Hf(NH2)I3* → Hf(NH)I3* + H* on Hf/N-terminated HfN(100)
functional: rev-vdW-DF2
length of the breaking N-H bond in the transition state: 1.49 Å
magnitude of the imaginary vibrational wavenumber at the saddle point, slab kept rigid: 1369 cm^-1
transition-state net Bader charge of the adsorbate: -1.12 e
ZPVE correction to the forward barrier height: -0.19 eV

dissociation of adsorbed NH3 into adsorbed NH2 and H on Ru(10-15) at an EtCp precoverage of 1.8 nm⁻², periodic surface cell of 1.69 square nanometres
functional: rev-vdW-DF2
length of the breaking N-H bond in the transition state: 1.44 Å
magnitude of the imaginary vibrational wavenumber at the saddle point, slab kept rigid: 1226 cm^-1
transition-state net Bader charge of the adsorbate: -0.22 e
ZPVE correction to the forward barrier height: -0.21 eV